Task: estimate the DFT (PBEsol) result for the band of the O-H stretch of hydrogen-bonded OH bonded to Mo and Si (one mode per cell) at the reacting site after the step Mo(CO)6 → Mo(CO)5* + CO on low-cristobalite SiO2(101) (single-silanol coverage: 4.9 nm⁻²) (computational cell 1.6 nm² in area) (remark: not checked against measurements; the product may have lower forms; rough, from few k-points).
Answer: IIR per cell (in-plane, x + y) 1200 km/mol